[DFT-LDA] B6AsSb5 in P3m1, no. 156: Debye temperature from elastic wave velocities = 496.4 K
[DFT (PBEsol)] ZrHfN2 in P4/mmm, no. 123: Debye temperature from elastic wave velocities = 579.0 K
[DFT (PBEsol)] KH2PO3Te in Cm: Debye temperature from elastic wave velocities = 267.4 K
[DFT-LDA] gamma-Ni: Debye temperature from elastic wave velocities = 526.2 K [observed: Debye temperature = 456 K (calorimetric, low-temperature limit)]
[DFT (PBEsol)] Al2GaP2As in P3m1: Debye temperature from elastic wave velocities = 436.7 K
[DFT (PBE)] BiIn2GaO6 in R3, no. 146: Debye temperature from elastic wave velocities = 370.2 K
[PET-OMat-S (machine-learned potential)] In3GaSb4 in Cm, no. 8: Debye temperature from elastic wave velocities = 186.4 K
[r2SCAN meta-GGA] hcp Cu in P63/mmc: Debye temperature from elastic wave velocities = 367.8 K [observed: Cu (fcc, Fm-3m): Debye temperature = 343 K]